Calculated properties

Formula & Symmetry & Case & Theory & Result \\
\hline
cubic RuO2 (ruthenium oxide) & Pa-3, No. 205 & - & OFR2 & density of states within about 0.4 eV of the Fermi energy 0.533 states/eV per atom \\
rhombohedral RuCo7Si8 & R3, No. 146 & - & HSE06 & density of states within about 0.4 eV of the Fermi energy 0.312 states/eV per atom \\
VTe2 & P-3m1 & Zr substituting for V, 1 in 9 & HSE06 & density of states within about 0.4 eV of the Fermi energy 0.387 states/eV per atom; electron spin polarization in an energy window around E_F 35.93 %; cell spin magnetic moment 12.46 μ_B; maximum local spin moment 1.957 μ_B \\
orthorhombic Sc2Ni2Si & Immm, No. 71 & gallium incorporated on the silicon sublattice, doped with 16.7% gallium & r2SCAN & density of states within about 0.4 eV of the Fermi energy 0.690 states/eV per atom \\
MgLaRh4 & F-43m & neutral La vacancy, 24-atom cell & r2SCAN & density of states within about 0.4 eV of the Fermi energy 1.005 states/eV per atom \\
triclinic Hf3V2Se10 & P-1, No. 2 & - & rVV10 & density of states within about 0.4 eV of the Fermi energy 0.495 states/eV per atom; electron spin polarization in an energy window around E_F 68.71 %; maximum local spin moment 1.290 μ_B \\
Sc5Ge3 & P63/mcm & Lu substituting for Sc (8-fold site), 1 in 20 & r2SCAN & density of states within about 0.4 eV of the Fermi energy 0.564 states/eV per atom \\
LaNi2In & Pmma & Mg substituting for In, 1 in 8 & r²SCAN+rVV10 & density of states within about 0.4 eV of the Fermi energy 0.645 states/eV per atom \\
orthorhombic MgHf3Ti2Ni6 & Immm, No. 71 & - & TM & density of states within about 0.4 eV of the Fermi energy 0.871 states/eV per atom \\
tetragonal CrPd14Te & P4/mmm, No. 123 & neutral chromium-on-palladium antisite (site 4 of 5), supercell of 32 atoms & HSE06 & density of states within about 0.4 eV of the Fermi energy 0.659 states/eV per atom; electron spin polarization in an energy window around E_F 23.56 %; cell spin magnetic moment 9.762 μ_B; maximum local spin moment 3.626 μ_B \\
orthorhombic Au5In3 & Cmcm, No. 63 & tin incorporated on the indium sublattice (7-fold site), 1 out of 12 & r2SCAN & density of states within about 0.4 eV of the Fermi energy 0.298 states/eV per atom \\
L12 titanium trialuminide & - & platinum incorporated on the aluminum sublattice, 1 out of 24 & r2SCAN & density of states within about 0.4 eV of the Fermi energy 0.459 states/eV per atom \\